First-principles data

PBEsol on HSE06 geometries gives a complex of H at an interstitial site and H at an interstitial site in hexagonal La2O3 (No. 164) (-1 charge state, S = 1/2, symmetry close to C2) (remark: this charge is never the stable one) a net spin on all the H atoms of 0.55 electrons, a net spin on all the La atoms of 0.03 electrons and a net spin on all the O atoms of 0.42 electrons.